Simulation summary

| compound | space group | case | measured | functional | remark | result |
|---|---|---|---|---|---|---|
| Ag3Au5 | I4/mmm, tetragonal | +2% biaxial strain in the (110) plane, other dimensions held | - | DFT-PBE | doubtful: the k-mesh, or the interpolation on it, may be too coarse | density of states within about 0.2 eV of the Fermi level 0.287 states/eV per atom |
| HfTi2 | C2/m, monoclinic | +1.2% uniaxial strain along [001] | - | PET-OMat-S (machine-learned potential) | - | energy relative to the unstrained cell 0.985 meV/atom; uniaxial stress, positive in tension 1.335 GPa |
| PbGePBr | Pmn21 | +1% biaxial strain in the (010) plane | - | rev-vdW-DF2 | - | longest distance from P to its first shell of neighbours 2.464 Å; strain normal to the (010) plane -0.711 % |
| rock-salt zirconium(IV) carbide | - | - | - | DFT-PBEsol | - | density of states within about 0.2 eV of the Fermi level 0.152 states/eV per atom; mean Fermi velocity 5.629 10⁵ m/s |
| Pt3NiGeSi3 | Pm, monoclinic | +2% uniaxial strain along [100] | - | MACE-MPA-0 (machine-learned potential) | - | volume 14.9 Å³ per atom |
| NbMoS3Se | P3m1, trigonal | +2.4% biaxial strain in the (10-10) plane | - | GFN1-xTB (tight binding) | - | density of states within about 0.2 eV of the Fermi level 0.780 states/eV per atom; energy relative to the unstrained cell 6.521 meV/atom; mean in-plane stress, positive in tension 2.344 GPa |
| GaAlB2N4 | Cm, monoclinic | - | - | DFT-PBEsol | - | bulk modulus 260 GPa |
| CsVMo2O8 | P-3m1 | - | - | DFT-PBEsol | - | magnetic moment 0.17 μB per atom |
| NiCdO4 | Amm2, orthorhombic | at 10 GPa | - | vdW-DF-C09 | - | magnetic moment 0.02 μB per atom |
| LaSi2TaO8 | I-4m2 | - | - | B3LYP | - | computed band gap 4.78 eV |
| TiVO4 | I41md | - | - | DFT (r2SCAN) | - | density of states within about 0.4 eV of the Fermi level 0.283 states/eV per atom; spin polarisation near the Fermi level 99.64 %; largest spin moment on one atom 1.036 μB |
| LiAsSe2 | C2/m | - | - | PET-OMAD-S (machine-learned potential) | - | elastic Debye temperature 223.8 K |
| cubic indium monophosphide | F-43m, cubic | -3% biaxial strain in the (001) plane | unstrained InP (F-43m): band gap = 1.34 eV (298 K) | GW (G₀W₀@PBE) | - | computed smallest direct gap 1.253 eV |
| Co2Pt2GeSi3 | Pm | - | - | SevenNet-l3i5 (machine-learned potential) | - | volume 13.8 Å³ per atom |
| strontium zirconium oxide | Cmcm, orthorhombic | - | SrZrO3 (Pnma): formation enthalpy = -1767.3 kJ/mol (298 K) | DFT-PBEsol | - | formation energy -3.39 eV per atom |
| nickeline (nickel monoarsenide) | - | -1% biaxial strain in the (0001) plane | - | DFT-PBEsol | - | lowest optical phonon at the zone centre (negative if imaginary) 130.8 cm⁻¹ |